Simulation summary

r2SCAN+rVV10 predicts that a triclinic HfZrO₄ (101)/face-centered cubic Ag (110) junction (remark: this method missed its lab check) has a static relative permittivity of the film normal to the interface of 17.3. r2SCAN+rVV10 predicts that a tetragonal ZrO₂ (001)/tetragonal MoO₂ (001) junction (remark: this method missed its lab check) has a static relative permittivity of the film normal to the interface of 17.5. r2SCAN+rVV10 gives a cubic ZrO₂ (110) (distorted by relaxation)/cubic RuAl (110) junction (remark: it rests on a soft mode; this method missed its lab check) a static relative permittivity of the film normal to the interface of 31.2. r2SCAN+rVV10 predicts that R-3m YOF(0001) on monolayer WS2 (remark: this method missed its lab check) has a static relative permittivity of the film normal to the interface of 11.3. r2SCAN+rVV10 gives Pca21 HfO2(100) on Fm-3m TaC(100) (remark: this method missed its lab check) a static relative permittivity of the film normal to the interface of 18.6. r2SCAN+rVV10 gives a cubic ZrO₂ (111)/ZrS₂ monolayer junction (remark: it rests on a soft mode; this method missed its lab check) a static relative permittivity of the film normal to the interface of 37.4. r2SCAN+rVV10 gives R-3c Ga2O3(0001) on Fm-3m Au(111) (remark: this method missed its lab check) a static relative permittivity of the film normal to the interface of 17.8. r2SCAN+rVV10 gives a tetragonal LaOBr (001)/cubic RuAl (100) junction (remark: this method missed its lab check) a static relative permittivity of the film normal to the interface of 11.1.